Within DFT-r2SCAN, Ti3Si4C7 [R3m] (+0.8% biaxial strain parallel to (0001)) is found to have a relative change in the (0001) interplanar spacing of -0.350 %.
Sn2ZnNiU2 [P-6m2] (+2% biaxial strain parallel to (0001)) was studied in DFT-PBEsol, where its relative change in the (0001) interplanar spacing equals -2.458 %.
TiBi2FeO6 [R-3] (-1.5% biaxial strain in the (0001) plane) was studied in DFT-r2SCAN, where its relative change in the (0001) interplanar spacing equals 1.004 %.
Within r²SCAN+D3(BJ), V2CAs2 [R-3m] (+1.5% biaxial strain parallel to (0001)) is found to have a relative change in the (0001) interplanar spacing of -1.238 %.
wurtzite InN [P63mc] (+0.75% biaxial strain in the (0001) plane) was studied in DFT-r2SCAN, where its relative change in the (0001) interplanar spacing equals -0.596 %.
Within DFT-r2SCAN, In3Al2N2As3 [R3m] (+1.2% biaxial strain in the (0001) plane) is found to have a relative change in the (0001) interplanar spacing of -0.700 %.
Within r²SCAN+D3(BJ), HfSn4Se10 [P-3m1] (+1.5% biaxial strain in the (0001) plane) is found to have a relative change in the (0001) interplanar spacing of -1.205 %.
paraelectric barium aluminum oxide (-2.4% biaxial strain parallel to (0001)) was studied in DFT-HSE06, where its relative change in the (0001) interplanar spacing equals 1.095 %.
SnZrS2Se2 [P3m1] (+1.2% biaxial strain parallel to (0001)) was studied in r²SCAN+D3(BJ), where its relative change in the (0001) interplanar spacing equals -0.733 %.
Within DFT-r2SCAN, SrCuO6I [P-31c] (-1% biaxial strain in the (0001) plane) is found to have a relative change in the (0001) interplanar spacing of 0.945 %.
Within DFT-HSE06, Ga2B2P3Sb [R3m] (+3% biaxial strain parallel to (0001)) is found to have a relative change in the (0001) interplanar spacing of -0.982 %.
Within DFT-r2SCAN, AuCuIn2Bi4 [P3m1] (+1% biaxial strain in the (0001) plane) is found to have a relative change in the (0001) interplanar spacing of -1.264 %.